{"formula": "infinite-layer FeSrO2", "case": "at 600 K", "xc": "r2SCAN+U", "κL [W/(m·K)]": 3.7, "monoisotopic lattice thermal conductivity [W/(m·K)]": 3.7, "lattice thermal conductivity of a polycrystal with 100 nm grains [W/(m·K)]": 3.1, "phononic thermal diffusivity [mm²/s]": 1.3, "constant-volume heat capacity [MJ/(m³ K)]": 2.86, "specific-heat-weighted anharmonic phonon linewidth in percent of frequency": 6.8}